With r²SCAN, we obtain for FeCu4LiO8 (space group F-43m) a calculated band gap of 0.53 eV.
Calculations on Ga6OsHo2 (space group Fm-3m) with r²SCAN (remark: 4f levels left out) yield a calculated band gap of 0.00 eV.
When SrHfO3 (cubic perovskite, Pm-3m) is measured, the band gap is 6.1 eV. Calculations on SrHfO3 (space group R-3c) with HSE06 yield a calculated band gap of 5.78 eV.
Calculations on Ca2Cs3Br4Cl3 (space group I4/mmm) with DD-r²SCANH with spin-orbit coupling yield a calculated band gap of 7.61 eV.
Calculations on ZnMn (space group Fd-3m) with r²SCAN yield a calculated band gap of 0.00 eV.
Calculations on KNaSr3Sn2 (space group R3m) with r²SCAN yield a calculated band gap of 0.71 eV.
With DD-r²SCANH with spin-orbit coupling, we obtain for Li2BiO3 (space group C2) a calculated band gap of 2.43 eV.
With HSE06, we obtain for Ir2SbS3 (space group P2_1) a calculated band gap of 0.00 eV.
Calculations on NiTl2F4 (space group I4/mmm) with HSE06 yield a calculated band gap of 4.43 eV.
With PBE, we obtain for La4N2S3 (space group C2/m) a calculated band gap of 1.41 eV.
Calculations on ZnBiO2I (space group P4mm) with G0W0 with spin-orbit coupling yield a calculated band gap of 3.02 eV.
With r²SCAN+U, we obtain for TiMn2O6 (space group C2/m) a calculated band gap of 1.81 eV.
With HSE06, we obtain for CsPbSb (space group P-4m2) a calculated band gap of 0.85 eV.
In the lab, AgIO3 (Pca21) shows a band gap of 3.4 eV (approximate value). With HSE06, we obtain for silver iodate (space group R-3) a calculated band gap of 3.32 eV.
With HSEsol, we obtain for tetragonal AuCsCl3 perovskite (space group I4/mmm) a calculated band gap of 1.55 eV.
With r²SCAN+U+rVV10, we obtain for VCa2O4 (space group Cmce) a calculated band gap of 0.12 eV.